First-principles data

With r2SCAN, we obtain for Co migration by the vacancy mechanism in NbSi2 in P6222 (on Si's site, paired with a vacancy of Si) (remark: not checked against measurements; activation energies built on it missed their lab check) a migration barrier (along [001]) of 0.84 eV, a upper bound on the migration barrier (in all three dimensions) of 1.25 eV and a top of the highest hop in which the guest moves (above the lowest guest-vacancy pair) of 0.84 eV.
Calculations on an O vacancy in amorphous In-Sn oxide (In:Sn = 1:1) (mean over sites) with HISS + transition-state theory with r2SCAN prefactors (remark: a learned potential made the glass; not checked against measurements) yield a log10 of the lowest-barrier hop's rate per second (charge +2, the vacancy moves, at 100 °C) of 2.8, a log10 of the lowest-barrier hop's rate per second (charge +2, the vacancy moves, at 250 °C) of 5.7 and a log10 of the lowest-barrier hop's rate per second (charge +2, the vacancy moves, at 400 °C) of 7.4.
With r2SCAN, we obtain for an In atom (bonded to 6 O; 3.48 Å from the defect) at an O vacancy with one H 3.8 Å away (charge -1; as H on metal; the missing O was bonded to 1 Ga and 2 Zn; the metals nearest to the vacant site are In at 1.6 Å, In at 1.8 Å, Zn at 1.9 Å, Zn at 3.5 Å and In at 3.6 Å) in a-InGaZnO (In:Ga:Zn = 5:1:3) (remark: such values missed their lab check, which had only other elements; a learned potential made the glass; it may ionize in a larger cell; metals trap two of the electrons, and in HSE06 such forms are almost never as stable as charge +1) a quadrupole coupling C_Q of ¹¹⁵In of 263 MHz and a field-gradient asymmetry η of 0.54.
Calculations on polar orthorhombic (Pca21) Hf0.5Zr0.5O2 with Sn on 6.25% of the cation sites ((111) film at -2% biaxial strain, one quasi-random Hf15Zr15Sn2O64 cell, uniform polarization reversal with oxygen crossing the cation planes, through Pbcm) with PBEsol (remark: not checked against measurements) yield a switching barrier of 134.7 meV per formula unit, an energy of the reversed state relative to the start, with the dopants left in place of -2.4 meV per formula unit and a spontaneous polarization (half the charge switched along c) of 66.4 μC/cm².
With HISS, we obtain for a pair made of an O vacancy defect and an O vacancy defect in sapphire (aluminum oxide) (N↑ − N↓ equivalent to 0 μB at q = 0 and 1 μB at q = -1) (remark: this method missed its lab check) a transition level above valence band (0/-1) of 7.85 eV and a transition level below conduction band (0/-1) of 1.59 eV.
Calculations on a Pb-for-Ga substitution in beta-gallium(III) oxide in C2/m (charge 0, spin 1/2, on the Ga site with 6 O at a mean 2.00 Å, about Cs symmetry, nucleus: Ga with 6 O at 1.92 to 2.08 Å, 6.13 Å from the atom with the most spin, mean of 2 alike) with PBEsol on HSE06 geometries (remark: this charge is never the stable one; the isotropic part lacks core polarization) yield an isotropic ⁶⁹Ga hyperfine coupling a of 23.4 MHz and an axial ⁶⁹Ga hyperfine coupling b (A∥ = a + 2b) of 0.20 MHz.
Calculations on the band of the umbrella of CH3 bonded to C (2 modes per cell) at the reacting site before the step ZnEt* → Zn* + Et* (earlier: ZnEt2 dissociates at its bond to Et) on pristine Ir(111) slab (lateral cell size 1.0 nm²) with r2SCAN+rVV10 (remark: such values missed their lab check in r2SCAN+rVV10; noisy force constants) yield a harmonic wavenumber of the band's lowest mode of 1369 cm-1 and a harmonic wavenumber of the band's highest mode of 1389 cm-1.
Calculations on an SnS-type monolayer of PbS (in a form with no polar shift, on the polar form's lattice) with PBEsol (remark: not checked against measurements; it has no polar well) yield an energy relative to the polar form of 0.00 meV per 4-atom cell.